Crystal & Symmetry & Functional & Volume per atom [Å^3/atom] \\
\hline
Ti$_{3}$S$_{4}$ & #176 & DFT-PBEsol & 18.2 \\